Q: What does r2SCAN meta-GGA give for cubic carborundum [#216] (under a constant hydrostatic pressure of 8 GPa, in tension along [100], other stresses relaxed, stress and strain counted from the hydrostatic state)?
A: The d_min(Si–C) at peak stress (neighbor pairs of the unstrained lattice) is 2.08 Å and the maximum Si–C bond length at peak stress (bonds as defined in the unstrained crystal) is 2.08 Å.